First-principles data

RPBE on r2SCAN+rVV10 geometries predicts that one Sb atom on free-standing monolayer 1T-SnS2 with one S vacancy in the upper face (remark: not checked against measurements) has a penetration barrier from above, relative to the landing site of 2.05 eV and an Ea for penetration of the sheet from below, from the landing site of 1.77 eV.
r2SCAN+rVV10 predicts that one Ru atom on suspended single-layer h-BN with a 21.8° tilt GB made of 5-7 rings, B-B bonded (remark: not checked against measurements; assumes that the spin changes freely) has a penetration barrier from above, relative to the landing site of 2.55 eV and an Ea for penetration of the sheet from below, from the landing site of 2.18 eV.